Calculated properties

- Y4SnTe4 (space group C2/m): OFR2 (remark: doubtful: it includes the strain energy of another functional's geometry) formation energy from the elements -1.4 eV/atom
- CoAgRu5 (space group R3m): DFT-PBEsol formation energy from the elements 0.2 eV/atom
- W3GaC2 (space group P6_3/mmc): RPA@r2SCAN formation energy from the elements 0.1 eV/atom
- Cd5HgS5Se (space group Cm): PET-OMat-S+D3(BJ) (machine-learned potential) formation energy from the elements -0.6 eV/atom